DFT results

## Be (beryllium) (space group P6_3/mmc), in shear on (10-10) along [-12-10], other stresses relaxed
r2SCAN results
shortest Be-Be distance (among the unstrained crystal's neighbours, at the highest stress): 2.18 Å
longest Be-Be distance (among the unstrained crystal's neighbours, at the highest stress): 2.46 Å